Calculated properties

Within DFT-r2SCAN, Hf2ZrTiO8 in Cm (-2% biaxial strain in the (010) plane) is found to have a lattice constant a of 10.82 Å, a lattice constant b of 4.007 Å, a lattice constant c of 7.712 Å, a density of 6.624 g/cm³, a mean distance to the nearest neighbour of 1.984 Å and a shortest distance from Ti to its first shell of neighbours of 1.896 Å. Within GW (G₀W₀@PBE), 4H-silicon carbide in P63mc ((11-20)-plane biaxial strain: +1.6%) is found to have a theoretical smallest direct gap of 4.108 eV. Measurements on unstrained SiC (3C, F-43m) find a smallest direct gap of 6.0 eV (298 K). Within DFT-PBEsol, orthorhombic BiBrCaMn in Pmm2 (remark: not the ground state) is found to have a mean Fermi velocity of 1.823 10⁵ m/s and a largest spin moment on one atom of 4.285 μB. Heusler Ag2LiSn was studied in DFT-PBEsol, where its elastic constant C44 equals 46.91 GPa and its Poisson's ratio (Hill average) equals 0.371. tetragonal Bi4Ca2HfMn in P-4m2 was studied in DFT-r2SCAN, where its density of states within about 0.2 eV of the Fermi level equals 0.384 states/eV per atom, its spin polarisation near the Fermi level equals -58.75 % and its largest spin moment on one atom equals 3.822 μB. rhombohedral CMoNbSi in R3m (-3.6% equibiaxial strain in (11-20), other strain components zero) was studied in DFT-PBEsol, where its density of states within about 0.2 eV of the Fermi level equals 0.798 states/eV per atom, its mean Fermi velocity equals 3.731 10⁵ m/s, its energy relative to the unstrained cell equals 57.57 meV/atom and its mean in-plane stress, positive in tension equals -20.87 GPa. monoclinic gold (Au) in C2/m was studied in DFT-PBEsol, where its density equals 19.24 g/cm³, its mean distance to the nearest neighbour equals 2.822 Å, its lattice constant a equals 5.065 Å, its lattice constant b equals 2.822 Å, its lattice constant c equals 7.326 Å and its β of the conventional cell equals 103.2 °. Experimentally, Au (native gold, Fm-3m) has a density of 19.3 g/cm³. Within DFT-PBE, trigonal ordered Hf0.5Zr1.5VN3 in P-3m1 (remark: doubtful) is found to have a volume of 11 Å³ per atom. Within DFT-r2SCAN, hexagonal MgSc2 in P63/mmc is found to have a formation energy of 0.0 eV per atom. NbC in P-6m2 (on the lattice of NbN) was studied in MACE-MPA-0 (machine-learned potential), where its elastic constant C44 equals 51.90 GPa. Al3NPAs in P3m1 was studied in SevenNet-l3i5 (machine-learned potential) (remark: without LO-TO splitting), where its highest zone-center phonon equals 723 cm⁻¹. Within DFT-PBEsol, thortveitite-type zinc pyrovanadate is found to have a shortest distance from Zn to its first shell of neighbours of 1.991 Å and a longest distance from Zn to its first shell of neighbours of 2.276 Å.